Formula & Case & Method & Remark & Transition level above valence band of GaN (0/-1) [eV] \\
\hline
N_O centre near the interface of Al$_{2}$SiO$_{5}$-capped GaN(0001) & in a-Al$_{2}$SiO$_{5}$, 0.8 Å from interface 1 with the Ga face (0001) of GaN, bonded to 2 Al and 1 Ga & HISS & one site in one model; the same calculation in HSE06 missed its lab check & 2.65 \\